We ran sX-LDA on niobium incorporated on the silicon sublattice (Nb_Si) (6-fold site) in cubic Si₃N₄ (4.17% Nb-doped) and found that its calculated gap between filled and empty levels is 1.996 eV, its net spin moment of the cell is 1 μB and its largest spin moment on one atom is 0.769 μB.
We ran DD-r²SCANH on a neutral interstitial lithium atom (Liᵢ) in SrGeN₂ (space group P2₁/c, #14) (cell size N_atoms = 32) and found that its calculated gap between filled and empty levels is 1.964 eV, its net spin moment of the cell is 0.999 μB and its largest spin moment on one atom is 0.210 μB.
We ran DD-RSH-CAM on hafnium incorporated on the tantalum sublattice (Hf_Ta) in wolframite-type ScTaO₄ (site fraction 1/4) (remark: doubtful: the k-mesh, or the interpolation on it, may be too coarse) and found that its calculated gap between filled and empty levels is 1.029 eV.
When the neutral selenium vacancy (V_Se) in a sheet of Ta₂Te₂Se (cell size N_atoms = 30) is calculated with HSE06, the calculated gap between filled and empty levels is 0.000 eV.
When YSc4Ir5 (space group P4/mmm) is calculated with LDA, the calculated gap between filled and empty levels is 0.000 eV.
We ran optB88-vdW on indium incorporated on the molybdenum sublattice (In_Mo) in wolframite-type MgMoO₄ (space group P2/c, #13) (site fraction 1/4) and found that its calculated gap between filled and empty levels is 0.000 eV.
We ran HSE06 on ruthenium incorporated on the hafnium sublattice (Ru_Hf) in HfSiO₄ (space group I4₁/amd, #141) (site fraction 1/8) and found that its calculated gap between filled and empty levels is 2.688 eV, its net spin moment of the cell is 4 μB and its largest spin moment on one atom is 3.044 μB.
When neutral antisite manganese on the antimony sublattice (Mn_Sb) (4-fold site) in YbMnSb₂ (space group P4/nmm, #129) (cell size N_atoms = 32) is calculated with MS1 (remark: 4f levels left out), the calculated gap between filled and empty levels is 0.000 eV.
We ran ωB97X on manganese incorporated on the ruthenium sublattice (Mn_Ru) in RuAl₂ (space group Fddd, #70) (25% Mn-doped) (remark: doubtful: the moment doesn't fit the electron count, so bands are partly filled on this k-mesh) and found that its calculated gap between filled and empty levels is 0.000 eV, its net spin moment of the cell is 0.833 μB and its largest spin moment on one atom is 2.753 μB.
When the neutral arsenic vacancy (V_As) (site 2 of 7) in InGa₄Al₂As₇ (space group R3m, #160) (cell size N_atoms = 42) is calculated with r2SCAN, the calculated gap between filled and empty levels is 0.000 eV.
When indium incorporated on the silicon sublattice (In_Si) (site 4 of 4) in Sn₄Si₄CGe₇ (space group P1, #1) (site fraction 1/8) is calculated with HSE06, the calculated gap between filled and empty levels is 0.000 eV.
When neutral antisite tellurium on the germanium sublattice (Te_Ge) (site 2 of 4) in Sn₄Ge₄SeTe₇ (space group P1, #1) (cell size N_atoms = 32) is calculated with LDA, the calculated gap between filled and empty levels is 0.064 eV.